Calculated properties

Compound	Symmetry	Theory	Remark	Volume per atom [Å³ per atom]
tetragonal SrMnAs	P4/nmm, no. 129	r²SCAN+D3(BJ)	not the ground state; doubtful: it relaxed to a cell whose proportions differ from the given one's by over 8%	25.6